[DFT (r2SCAN)] trigonal NbWSSe₃ [P3m1, No. 156], +3% (0001) biaxial strain: density of states within about 0.2 eV of the Fermi level = 0.500 states/eV per atom
[DFT-PBEsol] rhombohedral TlBiSe₂ [R3̄m, No. 166], +2.4% (0001) biaxial strain: volume = 29 Å³ per atom